DFT results

Crystal; Space group; System; Method; Remark; Result
TiOBr; Pmmn; nanosheet, 2 ML; r²SCAN+rVV10; doubtful; energy of cleavage 0.24 J/m2
Bi2Cl5F; I4/mmm; -; GGA-PBEsol; -; V/N 35.4 Å^3/atom